Computed values

Within r2SCAN, PbAg$_{2}$O$_{2}$ (space group C2/c) is found to have a CBM effective mass of 0.57 mₑ.